MgHCl [P6$_3$/mmc, hexagonal] (under biaxial strain of +1.5% in the (11$\bar{2}$0) plane) was studied in DFT (LDA), where its calculated VBM–CBM gap equals 2.54 eV.
Within hybrid DFT (HSE06), Li14Mn2O9 [P-3] (+1% biaxial strain in the (0001) plane) is found to have a calculated VBM–CBM gap of 3.88 eV.
tantalum hemicarbide [I4/mcm, tetragonal] (in the Ta$_2$B lattice) was studied in hybrid DFT (HSE06), where its calculated VBM–CBM gap equals 0.00 eV. In experiments on unstrained Ta2C (hexagonal), the band gap is 0 eV (metallic, no gap).
Within AK13, ordered Sr$_{0.5}$Ca$_{0.5}$Si$_2$O$_5$ [P1, triclinic] is found to have a calculated VBM–CBM gap of 6.43 eV.